Computed values

α-cristobalite SiO₂(101) slab bearing 4.9 single silanols (≡Si-OH) per square nanometer of surface, band of the Si-O stretch of OH bonded to Si (the higher in wavenumber of 2 such; one mode per cell) at the reacting site after the step O-SiMe3* + SiH2(NEt2)2 → O-SiH2(NEt2)* + SiMe3(NEt2) (earlier: SiMe3(NMe2) binds at O-H and loses NMe2 as HNMe2), slab model with a cell area of 1.6 nm² by PBEsol (remark: not checked against measurements; the product may have lower forms; rough, from few k-points) → infrared intensity (per cell, summed over both in-plane directions) 61 km/mol
clean Si(111)-2 × 2 bearing adatoms, band of the Si-H stretch of SiH bonded to two Cl and Si (one mode per cell) at the reacting site after the step SiH2Cl2(g) → SiHCl2* + H* (at an adatom and the nearest rest atom (bare Si and bare Si)), slab model with a cell area of 1.5 nm² by PBEsol (remark: not checked against measurements; the product may have lower forms) → infrared intensity (per cell, field normal to the surface) 17 km/mol
Ru(0001) + 1/4 ML O (hcp hollows, 2×2), band of the antisymmetric C-H stretch of CH3 bonded to Pt (4 modes per cell) at the reacting site after the step Pt(MeCp)Me3 → Pt(MeCp)Me2* + Me*, slab model with a cell area of 1.0 nm² by r2SCAN+rVV10 (remark: not checked against measurements; the product may have lower forms) → infrared intensity (per cell, field normal to the surface) 9.6 km/mol
germanium (100)-(2×1) surface with one SH group and one hydrogen atom per dimer and the groups lined up on one side of the row, band of the S-H stretch of SH bonded to Ge (mixed with the S-H stretch of weakly hydrogen-bonded SH bonded to Ge; 2 modes per cell) at the reacting site before the step S-H* + Hf(NMe2)4 → S-Hf(NMe2)3* + HNMe2, slab model with a cell area of 1.3 nm² by rev-vdW-DF2 (remark: not checked against measurements) → infrared intensity (per cell, field normal to the surface) 0.0 km/mol
β-Si₃N₄(0001) surface terminated with 6.0 NH₂ and 6.0 NH per nm², band of the twist of CH2 bonded to C and Ru (mixed with the rock of CH2 bonded to C and Ru; the lower in wavenumber of 2 such; one mode per cell) at the reacting site after the step Ru(dmbd)(CO)3 → Ru(dmbd)(CO)2* + CO (dmbd = 2,3-dimethylbutadiene), slab model with a cell area of 1.5 nm² by r2SCAN+rVV10 (remark: not checked against measurements; the product may have lower forms) → infrared intensity (per cell, field normal to the surface) 6.9 km/mol
OH-terminated amorphous InGaZnO₄ (6.9 OH nm⁻²), band of the Si-H stretch of SiH2 bonded to two O (the higher in wavenumber of 2 such; one mode per cell) at the reacting site after the step O-H* + O-SiH3* → (O)2SiH2* + H2 (earlier: SiH3(NiPr2) binds at O-H and loses NiPr2 as HNiPr2), slab model with a cell area of 1.2 nm² by PBEsol (remark: not checked against measurements; one small patch, and a learned potential made the glass; the product may have lower forms) → infrared intensity (per cell, field normal to the surface) 91 km/mol
hydroxylated α-Al₂O₃(0001) surface with 15.3 bridging OH groups per nm², band of the antisymmetric Al-O stretch of O bonded to two Al and Hf (mixed with the skeletal bend at Al bonded to six O; antisymmetric Al-O stretch of OH bonded to two Al; one mode per cell) at the reacting site after the step O-H* + Hf(OMe)4 → O-Hf(OMe)3* + MeOH, slab model with a cell area of 1.4 nm² by r2SCAN+rVV10 (remark: not checked against measurements; the product may have lower forms; less sure, as it couples to atoms that were held) → infrared intensity (per cell, field normal to the surface) 50 km/mol
OH-terminated 4H-SiC(0001) (one OH per surface Si atom), band of the torsion of OH bonded to Si (mixed with the motion of the slab's own bonds; 3 modes per cell) at the reacting site before the step O-H* + HfCl4 → O-HfCl3* + HCl, slab model with a cell area of 1.0 nm² by rev-vdW-DF2 (remark: not checked against measurements; an idealized termination; less sure, as it couples to atoms that were held) → infrared intensity (per cell, field normal to the surface) 0.1 km/mol
bare monoclinic HfO2(-111), band of the torsion of CH3 bonded to N (mixed with the skeletal bend at Si bonded to two C, N and O; rock of CH3 bonded to Si; the highest in wavenumber of 3 such; one mode per cell) at the reacting site after the step SiMe2(NMe2)2 → SiMe2(NMe2)* + NMe2*, 1.3 nm² cell by PBEsol (remark: not checked against measurements; the product may have lower forms; rough, from few k-points) → infrared intensity (per cell, summed over both in-plane directions) 2.8 km/mol
clean W(110), band of the in-plane vibration of H bonded to three W (the lower in wavenumber of 2 such; 2 modes per cell) at the reacting site after the step aniline → NHPh* + H* (aniline dissociates at a bond to H), slab model with a cell area of 1.1 nm² by r2SCAN+rVV10 (remark: not checked against measurements; the product may have lower forms) → infrared intensity (per cell, field normal to the surface) 0.0 km/mol
clean Rh(111), band of the antisymmetric Si-C stretch of CH3 bonded to Si (mixed with the rock of CH3 bonded to Si; 2 modes per cell) at the reacting site after the step SiMe3(NMe2) → SiMe3* + NMe2*, slab model with a cell area of 1.0 nm² by rev-vdW-DF2 (remark: not checked against measurements; the product may have lower forms) → infrared intensity (per cell, field normal to the surface) 0.1 km/mol
clean Mo(110), band of the skeletal bend at Si bonded to three F and Mo (mixed with the Mo-F stretch of F bonded to Mo and Si; the lower in wavenumber of 2 such; one mode per cell) at the reacting site before the step F* + SiF3* → SiF4 (earlier: SiF4 dissociates at its bond to F), slab model with a cell area of 1.1 nm² by r2SCAN+rVV10 (remark: not checked against measurements) → infrared intensity (per cell, field normal to the surface) 0.0 km/mol